Calculated properties

Calculations on a Ge dangling bond bonded to two Si atoms and one Ge atom near the interface between SiO<sub>2</sub> and fully relaxed Si<sub>0.25</sub>Ge<sub>0.75</sub>(001) (0.9 Å into the Si0.25Ge0.75 from interface 1, total charge 0, reaction: Ge-H + H2O → Ge-OH + H2) with r2SCAN (remark: one path at one site in one model; an end point may not be fully relaxed; the reactants have a lower arrangement; the products have a lower arrangement; not checked against measurements) yield a reaction energy (final less initial state) of 0.84 eV.